Q: What does r2SCAN+D4 give for lanthanum(III) iodide (LaI3) (space group Cmcm, orthorhombic)?
A: The magnetic moment per atom is 0.00 μ_B/atom.

Task: estimate the DFT-HSE06 result for LiRbS (space group P4/nmm, tetragonal).
Answer: magnetic moment per atom 0.00 μ_B/atom

Q: What does DFT-r2SCAN give for AlScGeH (space group P4/nmm, tetragonal)?
A: The magnetic moment per atom is 0.00 μ_B/atom.

Q: What does DFT-r2SCAN give for ReTiSi (space group P-62m, hexagonal)?
A: The magnetic moment per atom is 0.00 μ_B/atom.